{"compound": "orthorhombic BaSrGa2F10", "space_group": "Imm2, #44", "method": "r2SCAN", "ΔEf [eV per atom]": -3.36}
{"compound": "NbMoS4", "system": "freestanding sheet", "method": "HSE06", "remark": "doubtful: it includes the strain energy of another functional's geometry", "ΔEf [eV per atom]": -1.03}
{"compound": "hexagonal WTaS4", "space_group": "P-6m2, #187", "method": "rev-vdW-DF2", "ΔEf [eV per atom]": -1.07}
{"compound": "monoclinic Cu4MnSi2S7", "space_group": "C2, #5", "method": "HSE06", "ΔEf [eV per atom]": -0.69}
{"compound": "ZnSc2GeO6", "space_group": "P4/mmm", "method": "MACE-MPA-0 (machine-learned potential)", "ΔEf [eV per atom]": -2.00}
{"compound": "CsNa3S2", "space_group": "P-4m2", "method": "r2SCAN", "ΔEf [eV per atom]": -1.11}
{"compound": "rhombohedral Au6Si", "space_group": "R-3, #148", "method": "PBEsol", "ΔEf [eV per atom]": 0.04}
{"compound": "hexagonal NbC", "space_group": "P-6m2, #187", "method": "PBEsol", "ΔEf [eV per atom]": -0.21, "lab value": "NbC (fcc, Fm-3m): formation enthalpy -139.8 kJ/mol (298 K)"}